antipolar orthorhombic (Pbca) ZrO2 with La on 3.12% of the cation sites, Sc on 3.12% of the cation sites and compensating vacancies on 1.56% of the O sites, stress-free, one quasi-random Zr30LaScO63 cell; r²SCAN+rVV10; effective coordination of O atoms: 3.4; average bond length of O: 2.147 Å
antipolar orthorhombic (Pbca) ZrO<sub>2</sub> co-doped with 3.12 cat.% La and 3.12 cat.% V, fully relaxed, single Zr<sub>30</sub>LaVO<sub>64</sub> SQS; r²SCAN+rVV10; effective coordination of O atoms: 3.3; average bond length of O: 2.137 Å
Mg-Nb co-doped Pbcn HfO<sub>2</sub> (3.12 cat.% Mg, 6.25 cat.% Nb), fully relaxed, single Hf<sub>29</sub>Nb<sub>2</sub>MgO<sub>64</sub> SQS; r²SCAN+rVV10; effective coordination of O atoms: 2.9; average bond length of O: 2.072 Å
gadolinium-doped Hf<sub>0.5</sub>Zr<sub>0.5</sub>O<sub>2</sub>, antipolar orthorhombic phase (Pbca), 6.25% of cation sites doped, 1.56% of oxygen sites vacant as compensation, epitaxially strained to the (001) plane of the polar phase at +2% biaxial strain, in its own lowest-energy orientation, single Hf<sub>15</sub>Zr<sub>15</sub>Gd<sub>2</sub>O<sub>63</sub> SQS; r²SCAN+rVV10; effective coordination of O atoms: 3.4; average bond length of O: 2.155 Å
zinc blende ZnO with Na on 8.33% of the cation sites and Y on 8.33% of the cation sites, stress-free, one quasi-random Zn40Na4Y4O48 cell; r²SCAN+rVV10; effective coordination of O atoms: 3.8; average bond length of O: 1.990 Å
Si-doped wurtzite Zn<sub>0.67</sub>Mg<sub>0.33</sub>O with Si on 4.17% of cation sites and charge-compensating vacancies on 4.17% of cation sites, fully relaxed, single Zn<sub>28</sub>Mg<sub>16</sub>Si<sub>2</sub>O<sub>48</sub> SQS; r²SCAN+rVV10; effective coordination of O atoms: 3.6; average bond length of O: 1.924 Å
Ba-Ta co-doped Pbcn ZrO<sub>2</sub> (6.25 cat.% Ba, 12.5 cat.% Ta), fully relaxed, single Zr<sub>26</sub>Ta<sub>4</sub>Ba<sub>2</sub>O<sub>64</sub> SQS; r²SCAN+rVV10; effective coordination of O atoms: 2.7; average bond length of O: 2.084 Å
antipolar orthorhombic HfO<sub>2</sub> (Pbca) with 6.25% of the cations replaced by Al and 3.12% of the anions by H, fully relaxed, single Hf<sub>30</sub>Al<sub>2</sub>O<sub>62</sub>H<sub>2</sub> SQS; r²SCAN+rVV10; effective coordination of O atoms: 3.4; average bond length of O: 2.114 Å